{"formula": "B19 MoIr", "xc": "r2SCAN+rVV10", "average DOS within approximately ±0.2 eV of the Fermi level [states/eV per atom]": 0.657, "average band velocity magnitude at EF [10⁵ m/s]": 5.614}